Simulation summary

Q: What does PBEsol give for Si on O's site in ZnInGaO4 (space group R3m) (ordered model, (1 Zn + 3 In)-coordinated O site, charge +4, Si relaxed off the site, like an interstitial beside a vacancy) (remark: its small supercell probably lowers the symmetry)?
A: The distance r(Si–O) to the nearest O (counting atoms neighbouring Si or its initial position) is 1.64 Å, the interatomic distance from Si to each of its 2nd to 3rd nearest O among the neighbours of Si and of its original site is 1.65 Å, the interatomic distance between Si and the 4th nearest of the oxygen atoms neighboring it or its starting position is 1.70 Å, the distance r(Si–In) to the nearest In (counting atoms neighbouring Si or its initial position) is 2.73 Å, the silicon–indium separation (2nd closest In atom neighbouring Si or its initial position) is 3.57 Å and the 3rd shortest Si–In distance, counting neighbors of Si and of its unrelaxed position is 3.60 Å.

Q: What does RPBE on rescaled r2SCAN geometries give for a free-standing [2-1-10] nanowire (d = 0.6 nm) of IrAl3 (space group P63/mmc) (8 atoms per repeat, as Al6Ir2, 300 K, current along the wire) (remark: not checked against measurements)?
A: The conductance in the ballistic limit is 3.00 G₀, the ballistic conductance per unit area is 0.794 ×10¹⁵ S/m², the ballistic G/A as a fraction of the bulk value is 3.07 and the conductivity ratio σ/σ_bulk assuming equal, constant relaxation times is 3.81.

Q: What does r2SCAN+rVV10 give for 4H-SiC(000-1), with one H on each top C atom, after adsorbing 2.0 O per nm² (0.98 nm² cell) (remark: a rebuilt layer, which a real surface needn't reach; on the hexagonally stacked one of this polytype's two terraces)?
A: The mean Bader charge of added O bonded to 1 C and 1 Si is -1.32 e, the mean r_O–Si for added O bound to 1 C and 1 Si is 1.783 Å and the O–C bond length averaged over added O with 1 C and 1 Si neighbours is 1.414 Å.

Task: estimate the r²SCAN result for the recoil ejection of Zn from the surface of fluorinated wurtzite ZnO(0001), with 5.6 bridging F per nm² (kick along the outward normal to the Zn atom, which has 3 Zn-O and 2 Zn-F bonds to the surface and lies 1.10 Å below the highest atom, 1.08 nm² cell at 0 K).
Answer: mean zinc-oxygen bond length to the surface before the kick 2.03 Å, mean zinc-fluorine bond length to the surface before the kick 2.18 Å, Bader partial charge on the recoil zinc atom before it is kicked 1.36 e, pre-recoil average Bader net charge of the fluorine atoms bonded to it -0.78 e and pre-recoil average Bader net charge of the oxygen atoms bonded to it -1.25 e

Q: What does HSE06 give for V_{Mg}–Al_{Mg} in MgO (magnesium oxide) (charge 0, spin 1/2, about Cs symmetry, nucleus: O with 5 Mg at 2.00 to 2.07 Å, 3.05 Å from the atom with the most spin, mean of 2 alike) (remark: HSE06, which gave the structure, may spread the hole too far; its structure isn't quite that of the measured centre)?
A: The isotropic ¹⁷O hyperfine constant A_iso is -3.80 MHz, the ¹⁷O dipolar hyperfine coupling T (A∥ = a_iso + 2T) is -6.12 MHz, the CQ(¹⁷O) is 1.07 MHz, the asymmetry of the EFG tensor is 0.46, the net unpaired spin inside the atomic Voronoi polyhedron is 0.035 electrons and the s-projected spin magnetization within the atom's PAW sphere is 0.001 electrons.

Q: What does HSE06 ΔSCF on r2SCAN+rVV10 geometries give for a Cl atom (in Cl3Si; bonded to Si; Cl-Si 2.10 Å) of reacted SiCl4 (split into Cl3Si (on O) and Cl (on In)) on bare bixbyite In2O3(111) (coverage 0.56 per nm²) (remark: its lab check passed, but had no case like this; other products may be lower)?
A: The BE(Cl 2p3/2) relative to E_vac of the surface prior to adsorption (single-line experimental calibration) is 205.83 eV.

Q: What does optB88-vdW//rev-vdW-DF2 give for the reaction Al(N(CH3)2)3* → Al(N(CH3)2)2* + N(CH3)2* on Al-terminated RuAl(100) precovered with 1.9 Me-amd per nm² (1.61 nm² cell, Me-amd: N,N'-dimethylacetamidinate) (remark: the same calculation in rev-vdW-DF2 missed its lab check on clean surfaces' barriers)?
A: The activation energy from the adsorbed reactant is 0.81 eV, the apparent activation energy relative to the gas-phase reactant is -2.04 eV and the ETS(covered) − ETS(clean), both relative to the gas phase is 0.23 eV.

Q: What does r²SCAN give for an In atom (bonded to 6 O; 3.60 Å from the defect) at an O vacancy (charge +2; the missing O was bonded to 2 In and 2 Zn; nearest metals In at 2.2 Å, Zn at 2.3 Å, Zn at 2.5 Å, In at 2.7 Å and Zn at 2.9 Å) in amorphous In-Zn mixed oxide with a molar In-to-Zn ratio of 1:1 (remark: not checked against measurements; a learned potential made the glass; includes a lasting rearrangement of the glass; without the cell's charged background, about 0.2 eV higher per unit of positive charge; with the core hole its sign may differ)?
A: The In 1s binding energy shift in the initial-state approximation, relative to the In mean in the pristine film is 0.06 eV and the In 1s binding energy shift in the initial-state approximation, relative to the same atom without the defect is 0.07 eV.

Task: estimate the r²SCAN result for Mo diffusion along the (21-31) twin boundary in hcp Ru (remark: this method missed its lab check).
Answer: Q ∥ [-12-1-3] (incl. any defect formation) 3.06 eV, activation energy including any defect formation (in the plane, perpendicular to [-12-1-3]) 3.33 eV, activation energy difference relative to bulk diffusion, along the easiest direction -2.20 eV and Qgb,min − Q_bulk + E_seg -2.53 eV

Q: What does HSE06-D3(BJ) on r2SCAN+rVV10 geometries give for single P atom + free-standing monolayer h-BN with a 6-atom, one-ring pore and 6 rim atoms each terminated by one H (remark: barely checked against measurements; a lower state that displaces an atom of the sheet isn't counted)?
A: The adsorption energy at the most favorable site (isolated-atom reference, positive if exothermic) is 0.44 eV and the change in adsorption energy from the pristine sheet to the deepest site, negative if more strongly bound is -0.27 eV.

Q: What does G0W0@ωB97X-D3(BJ)//ωB97X-D3(BJ) give for gaseous AlMe(OAc) (name: (acetato)(methyl)aluminium) (remark: not checked against measurements)?
A: The binding energy of occupied level 7 counted down from the HOMO, degenerate levels counted once is 13.8 eV, the binding energy of occupied level 8 counted down from the HOMO, degenerate levels counted once is 14.6 eV, the binding energy of occupied level 9 counted down from the HOMO, degenerate levels counted once is 15.1 eV, the binding energy of occupied level 10 counted down from the HOMO, degenerate levels counted once is 16.8 eV, the binding energy of occupied level 11 counted down from the HOMO, degenerate levels counted once is 17.2 eV and the binding energy of occupied level 12 counted down from the HOMO, degenerate levels counted once is 19.2 eV.

Q: What does transition-state theory with Eckart tunneling on CCSD(T)//ωB97X-D3(BJ) give for the gas-phase protolysis Zn(C2H5)2 + H2O2 → Zn(C2H5)(OOH) + C2H6 (remark: the same calculation in ωB97M-V missed its lab check on rates; its basis overbinds saddles with such heavy atoms, so the barrier is probably too low)?
A: The log10 k at 100 °C (high-pressure limit, k in cm³ molecule⁻¹ s⁻¹) is -20.9, the log10 k at 200 °C (high-pressure limit, k in cm³ molecule⁻¹ s⁻¹) is -19.6, the log10 k at 300 °C (high-pressure limit, k in cm³ molecule⁻¹ s⁻¹) is -18.7 and the log10 k at 400 °C (high-pressure limit, k in cm³ molecule⁻¹ s⁻¹) is -18.0.

Q: What does r2SCAN+rVV10 give for a free-standing (-111) slab of monoclinic (P21/c) Hf0.5Zr0.5O2 with 6 cation layers (Hf and Zr in alternate planes, bare, doped with 2 Sm for Hf and 1 O vacancy per 44 Å² cell, dopants in the outermost cation layer) (remark: not checked against measurements)?
A: The mean change on doping in the bond vectors of cation layer 1, counted from the face near the dopants is 0.49 Å, the mean change on doping in the bond vectors of cation layer 2, counted from the face near the dopants is 0.08 Å, the mean change on doping in the bond vectors of cation layer 3, counted from the face near the dopants is 0.02 Å, the mean change on doping in the bond vectors of cation layer 4, counted from the face near the dopants is 0.01 Å, the mean change on doping in the bond vectors of cation layer 5, counted from the face near the dopants is 0.01 Å and the mean change on doping in the bond vectors of cation layer 6, counted from the face near the dopants is 0.00 Å.

Task: estimate the r2SCAN+rVV10 result for the band of the rock of CH3 bonded to Si (mixed with the antisymmetric Si-C stretch of CH3 bonded to Si; the 3rd highest in wavenumber of 3 such; 2 modes per cell) at the reacting site after the step O-H* + SiMe3(NMe2) → O-SiMe3* + HNMe2 on Ge(100)-(2×1) with coadsorbed OH and H (one pair per dimer, all OH along one edge of the dimer row) (1.3 nm² cell) (remark: not checked against measurements; the product may have lower forms).
Answer: out-of-plane IR intensity per cell 0.1 km/mol

Q: What does r²SCAN give for Cl in place of Si at the MoSi2(110) (tetragonal) / TaN(0001) (WC-type, N-terminated) coincidence interface (substituting for Si 1.0 Å from the interface plane, one solute atom per 0.71 nm², matched at 4:9 surface cells, rotated by 0.1°, TaN strained by 2.8% and 2.5%) (remark: not checked against measurements; an idealized interface, with no sites tried inside the TaN; the solute relaxes over 1 Å off that site)?
A: The impurity segregation energy with respect to a substitutional lattice site in bulk MoSi2 (negative if bound) is -2.18 eV.

Task: estimate the r2SCAN+rVV10 result for SnS2 (tin disulfide) (space group P-3m1) (1T polytype).
Answer: a-axis lattice constant 3.663 Å and lattice parameter c 5.958 Å

Task: estimate the r2SCAN + Kubo-Greenwood on PBEsol geometries result for randomly placed Mo atoms on Si sites in MoSi2 (space group I4/mmm) (5.8 per 100 lattice sites, or 9% of the Si sites, begun with parallel moments, atoms at rest, averaged over directions, two spin channels in parallel) (remark: the true value may be far higher, owing to localization; the host has few or slow carriers, so it may be off severalfold; run without spin, though such a defect may be magnetic; this functional tends to overestimate metals' moments; relaxed without spin).
Answer: residual resistivity ρ0 436 micro-ohm cm and ratio of residual resistivity ρ0 to defect content 75 μΩ cm per % of sites

Q: What does r2SCAN ΔSCF on HSE06 geometries give for a Ga atom (bonded to 4 N at 1.95 to 1.97 Å; 3.5 Å from the defect's centre; 3.9 Å into the Al0.25Ga0.75N from the interface at the N face (000-1) of Al0.25Ga0.75N) at interstitial H (charge +1; 5.1 Å into the Al0.25Ga0.75N from the interface at the N face (000-1) of Al0.25Ga0.75N) in a stack of SiO2/Al0.25Ga0.75N (polar faces) (remark: atoms' shifts narrowly missed their lab check; one small model of the interface)?
A: The change in the same atom's Ga 2p binding energy on introducing the defect is 0.30 eV.

Q: What does ωB97X-D3(BJ) give for the formation of PtO(CH3)2(CO) and N2 from Pt(CH3)2(CO) and N2O by gas-phase O-atom transfer?
A: The Hirshfeld atomic charge on platinum in reactant 1 is 0.26 e, the bond distance d(N–O) (reactant 2, reacting bond) is 1.18 Å, the MBO of the reacting N–O bond in reactant 2 is 1.74 and the q(N) (Hirshfeld, reacting atom of reactant 2) is 0.22 e.

Task: estimate the r2SCAN+rVV10 result for a short-circuited IrAl(110)/wurtzite AlN(0001)/IrAl(110) capacitor (8 cation planes thick, CsCl-type IrAl strained to fit the film, abrupt single-domain model, polarized from bottom to top, with one N vacancy in the outermost layer at the bottom interface, one per 83 Å², neutral cell, planes counted from the interface that the polarization points away from) (remark: not checked against measurements; the electrode is strained by up to 5.8%; an electrode reconstructed).
Answer: band shift due to the defect at cation plane 1, relative to EF -0.02 eV, band shift due to the defect at cation plane 2, relative to EF -0.02 eV, band shift due to the defect at cation plane 3, relative to EF -0.01 eV, band shift due to the defect at cation plane 4, relative to EF -0.01 eV, band shift due to the defect at cation plane 5, relative to EF 0.00 eV and band shift due to the defect at cation plane 6, relative to EF 0.00 eV

Task: estimate the ωB97M-V//ωB97X-D3(BJ) result for the gas-phase dissociative electron attachment e⁻ + AlMe3(AsH3) → AlMe2(AsH3)⁻ (as loosely held pieces) + CH3 (remark: not checked against measurements).
Answer: 0 K thermochemical limit for the reaction 2.87 eV

Q: What does r2SCAN-D4//ωB97X-D3(BJ) give for the gas-phase oxidative addition Rh(Me-amd)(CO)2 + N2H4 → Rh(Me-amd)(NH2)2(CO)2 (Me-amd: N,N'-dimethylacetamidinate) (remark: the same calculation in ωB97M-V missed its lab check on transition metals' reaction enthalpies)?
A: The enthalpy change of the reaction at 298 K is -17.3 kJ mol⁻¹.

Task: estimate the LC-ωPBE-D3(BJ)/SMD//B3LYP-D4 result for the aqueous scission of the silicon–germanium bond in SiH2(GeH3)-GeH3 (a molecular model for SiGe) by HF in the presence of H3O⁺ (3 further explicit waters, etchant at 1 mol/L, its parts already together, associative path) (remark: this method missed its lab check; no saddle was found, so a constrained structure stands in for it).
Answer: G_rel of the Si–F bond-forming, H-transfer transition state TS1 (25 °C, zero at separated reactants) 119.5 kJ mol⁻¹

Q: What does r²SCAN give for an O atom (bonded to 4 In; 3.68 Å from the defect) at interstitial H (charge +1; as a hydroxyl; nearest metals Zn at 2.4 Å, Zn at 2.5 Å, Zn at 2.5 Å, In at 2.8 Å and Zn at 2.9 Å) in amorphous In-Zn mixed oxide with a molar In-to-Zn ratio of 2:1 (remark: such values missed their lab check; a learned potential made the glass)?
A: The ¹⁷O quadrupolar coupling constant C_Q is 2.65 MHz and the asymmetry ηQ of the quadrupole coupling tensor is 0.46.